Simulation summary

| Crystal | Space group | Case | observed | Method | Remark | Result |
|---|---|---|---|---|---|---|
| Au4 Ba2 Ga3 Sb1 | #21 | - | - | r2SCAN | - | electronic DOS in a window of about ±0.4 eV centered on the Fermi energy 0.463 states/eV per atom |
| Al4 O7 Sr1 | #15 | Na_Sr defect, 1 out of 4 | - | PBEsol | - | net magnetic moment of the simulation cell (spin only) 1 μ_B; largest local magnetic moment (spin contribution) 0.319 μ_B |
| Pt4Ni4Ge5Si3 | Cm | - | - | mBEEF | - | electronic DOS in a window of about ±0.4 eV centered on the Fermi energy 0.310 states/eV per atom |
| (11-20)-oriented Ni1 Pt3 surface | #166 | 5.4 Å thick | - | PBEsol | - | magnetic moment per atom 0.34 Bohr magnetons per atom |
| (001)-oriented Hg1 Se1 surface | #59 | 6.4 Å thick | Hg1 Se1 (F-43m): ionisation energy 5.8 eV (photoelectric threshold) | PBEsol | - | E_vac − E_VBM 4.80 eV |
| (010)-oriented Cu5 Zn6 surface | #71 | 9.4 Å thick | - | r2SCAN | - | average nearest-neighbor distance ⟨dNN⟩ 2.467 Å; slab thickness between the outermost nuclei 8.695 Å; smallest interatomic separation 2.425 Å |
| Ba1 Cu1 Si1 | #198 | - | - | r2SCAN | - | electronic DOS in a window of about ±0.4 eV centered on the Fermi energy 0.535 states/eV per atom |
| I1 O6 Pb1 Sc1 | #149 | - | - | HSE06 | - | theoretical largest energy gap near the Fermi level 3.329 eV; theoretical HOMO-LUMO energy gap ΔEHL 3.329 eV |
| 2H-SnS2 | P-3m1 | sheet, 2 layers | - | PBEsol+D3 | - | cleavage energy Ecl 0.43 J m-2 |
| Al1 In1 P1 Sb1 | #11 | - | - | r2SCAN | - | electronic DOS in a window of about ±0.4 eV centered on the Fermi energy 0.320 states/eV per atom |
| Mg1 Ti1 Zn2 | #225 | - | - | PET-MAD-S 1.6 (machine-learned potential) | - | ΔHf -0.13 eV per atom |
| La1 Si4 Sr1 | #119 | - | - | PBEsol | - | electronic DOS in a window of about ±0.4 eV centered on the Fermi energy 0.364 states/eV per atom |
| Al1 Ga7 S2 Se6 | #156 | neutral v_Se defect (site 6 of 6), calculated in a cell of 48 atoms | - | HISS | - | theoretical largest energy gap near the Fermi level 1.506 eV; theoretical HOMO-LUMO energy gap ΔEHL 1.506 eV |
| C2 Hf1 N2 Zr3 | #25 | Ti_Zr defect (site 3 of 3), 1 out of 12 | - | HSE06 | - | electronic DOS in a window of about ±0.4 eV centered on the Fermi energy 0.191 states/eV per atom |
| Hf4SbAs2P | P-6m2 | Ag substituting for Sb, 1 in 4 | - | PET-OMAD-S (machine-learned potential) | - | energy of substitution 1.82 eV |
| A15 Nb3Al | Pm-3n | Re substituting for Nb, 1 in 24 | - | PET-OMat-S (machine-learned potential) | - | energy of substitution -0.45 eV |
| anti-CdI2-type Ti2O | #164 | - | - | GAM | - | electronic DOS in a window of about ±0.4 eV centered on the Fermi energy 0.413 states/eV per atom |
| P1 S2 Zr2 | #166 | - | - | LDA | without LO-TO splitting | highest Γ-point phonon frequency 401 1/cm |
| Ga2 Mg2 Pt3 | #166 | neutral Pt_Mg defect, 28-atom supercell, elemental reference states | - | PET-OMat-S (machine-learned potential) | - | defect formation enthalpy ΔHf 1.05 eV |
| FeGe | Pm-3m | - | - | r2SCAN | - | G_VRH 49.56 GPa; Young's modulus (Voigt–Reuss–Hill average) 137.8 GPa; elastic constant C11 381.0 GPa; elastic constant C12 123.0 GPa; elastic constant C44 22.73 GPa; aggregate shear-wave velocity VS 2.329 km s⁻¹ |
| (010)-oriented Cd3 S3 Se1 Zn1 surface | #8 | 8.1 Å thick | - | PBEsol | - | surface formation energy 0.34 J m-2 |
| Sr2Au2Bi | P4/mbm | Cu substituting for Au, 1 in 12 | - | HSE06 | - | electronic DOS in a window of about ±0.4 eV centered on the Fermi energy 0.437 states/eV per atom |
| Ge1 S7 Sb4 | #11 | Cl_S defect (site 6 of 7), 1 out of 28 | - | LDA | doubtful: it includes the strain energy of another functional's geometry | energy of substitution -0.21 eV |
| BaMgAg | P4/nmm | - | - | HSE06 | - | theoretical band gap 0.00 eV |